- Pb3CdS4 (R-3m, No. 166), cell parameters taken from Pb3CdSe4: PBE0 calculated smallest direct gap 1.875 eV
- PbAl2S4 (I422): vdW-DF2 lowest optical phonon at the zone centre (negative if imaginary) -34.12 cm⁻¹
- MnGa2SbO8 (Cmmm, No. 65): TM (remark: doubtful: it includes the strain energy of another functional's geometry) energy of formation -1.69 eV per atom
- NiZrGeAs (P4/nmm, No. 129), sheared by +0.75% between the [110] and [001] axes: PET-OMat-S (machine-learned potential) energy relative to the unstrained cell 0.242 meV/atom, shear stress 0.636 GPa